DFT results

Q: What does r²SCAN+rVV10 give for a free-standing (110) slab of monoclinic (P21/c) Hf0.5Zr0.5O2 with 8 cation layers (alternating Hf and Zr planes, bare surfaces) (remark: not checked against measurements)?
A: The average bond length in cation layer 7 from the surface with the higher vacuum level is 2.129 Å and the average bond length in cation layer 8 from the surface with the higher vacuum level is 2.072 Å.

Task: estimate the ωB97M-V/SMD//B3LYP-D4 with 12 explicit outer waters result for [Fe(C2H8N2)(OH)(H2O)3]2+ (solvent: water) (octahedral, sextet, ligand bound by 2 amine N; ligand, in any protonation state: ethylenediamine).
Answer: total IAO charge on the outer water molecules 0.41 e

Q: What does DFT-r2SCAN give for a substitutional F impurity at the O site in polar orthorhombic ZrO2 (lattice site of multiplicity 4 and Wyckoff letter a, bonded to 3 Zr and 1 O, bond lengths averaging 2.23 Å)?
A: The number of unpaired electrons (q = +1) is 0.0 and the number of unpaired electrons (q = 0) is 1.

Task: estimate the DFT-r2SCAN result for an In atom (bonded to 5 O; 2.94 Å from the defect) at interstitial H (charge +1; as a hydroxyl; nearest metals Ga at 2.4 Å, In at 2.6 Å, In at 2.9 Å, Zn at 3.0 Å and Ga at 3.1 Å) in amorphous In-Ga-Zn oxide (In:Ga:Zn = 2:3:1) (remark: not checked against measurements; a learned potential made the glass; includes a lasting rearrangement of the glass; without the cell's charged background, about 0.2 eV higher per unit of positive charge; with the core hole its sign may differ).
Answer: In 1s binding energy shift in the initial-state approximation, relative to the In mean in the pristine film -0.01 eV and initial-state ΔBE(In 1s) vs. the same atom without the defect -0.26 eV